DFT results

* alpha-LiAlO2 [R-3m, No. 166], at a pressure of 12 GPa: GW (G0W0 from PBE) theoretical band-gap energy 9.8 eV
* SiGe [P21/m]: GW (G0W0 from PBE) theoretical band-gap energy 0.9 eV [expt.: Si0.5Ge0.5 (alloy, amorphous): optical gap = 1.43 eV (film, hydrogenated a-Si,Ge:H, about 50 at.% Ge, magnetron sputtered, Tauc plot)]